First-principles data

Calculations on a Ta atom (bonded to 1 O at 1.81 Å and 4 N at 2.10 to 2.25 Å; 0.5 Å outside the electrode's outer plane) in a stack of TaN(001)/a-Al2O3/TaN(001) stack with 4.8 extra O atoms per nm² with r2SCAN ΔSCF (remark: atoms' shifts narrowly missed their lab check; one small model of the interface; the stack has a lower, rebuilt form) yield a difference of the Ta 4f binding energy from that of gaseous TaF5 (the solid's counted from the Fermi level, and the gas's from the vacuum level) of -10.59 eV and a core-level Ta 4f binding-energy shift (relative to the mean line inside the electrode) of 1.15 eV. Calculations on a Ta atom (bonded to 5 N at 2.29 to 2.37 Å, 1 Ta at 2.82 Å and 1 Hf at 3.16 Å; in the electrode's outer plane) in a stack of TaN(001)/monoclinic HfO2(001)/TaN(001) with PBEsol ΔSCF on r2SCAN geometries (remark: atoms' shifts narrowly missed their lab check; one small model of the interface; the stack has a lower, rebuilt form) yield a difference of the Ta 4f binding energy from that of gaseous TaF5 (the solid's counted from the Fermi level, and the gas's from the vacuum level) of -11.73 eV, a core-level Ta 4f binding-energy shift (relative to the mean line inside the electrode) of -0.23 eV, an initial-state part of the Ta 4f shift (relative to the mean line inside the electrode) of -0.17 eV and a final-state (screening) part of the Ta 4f shift (relative to the mean line inside the electrode) of -0.06 eV.